At the r2SCAN meta-GGA level, sodium tungsten oxide (Na₂W₄O₁₃) (space group No. 2) shows a V/N of 14 Å³/atom.
According to r2SCAN meta-GGA, GdAl34BN36 (space group P3m1) (remark: the magnetic order is undecided) has a net magnetization of 0.1 μB per atom.
At the HSE06 hybrid DFT level, sodium aluminum hafnium oxide (NaAlHfO₄) (space group No. 62) shows a theoretical E_gap of 6.1 eV.
At the r2SCAN meta-GGA level, Th₂TiC₂Se₂ (space group No. 139) shows a net magnetization of 0.0 μB per atom.